First-principles data

Ca2CuO3 (Immm), 10 GPa by HSE -> density of states within about 0.2 eV of the Fermi level 0.084 states/eV per atom